| formula | space group | functional | calculated absorption onset relative to the band gap [eV] | direct optical absorption onset E_onset at 10 μm⁻¹ [eV] | direct absorption coefficient at 589 nm [per μm] | ideal solar conversion efficiency of a 0.5 micron thick PV cell without phonon-assisted absorption [%] |
|---|---|---|---|---|---|---|
| YNbON2 | P1, No. 1 | r2SCAN shifted to the HSE06 gap | 0.47 | 3.07 | 0.00 | 6.4 |